{"formula": "BaLaGa3O7", "sg": "Cmm2", "xc": "r2SCAN meta-GGA", "shear modulus [GPa]": 44.5, "Young's modulus [GPa]": 117, "Poisson ratio": 0.31, "density [g/cm³]": 5.49, "hydrostatic bulk modulus [GPa]": 104, "universal anisotropy index": 0.26}